DFT results

Calculations on Am3CmV4O16 (space group C222) with r²SCAN shifted to the HSE06 gap yield a direct-transition absorption onset at α = 1 × 10⁴ cm⁻¹ of 3.13 eV, a computed E_onset − Eg of 0.04 eV, a direct-transition absorption onset at α = 10 × 10⁴ cm⁻¹ of 4.58 eV, a linear absorption coefficient (direct transitions, 589 nm) of 0.00 per μm and a photovoltaic efficiency limit of a 0.5 μm film from direct optical transitions of 2.1 %.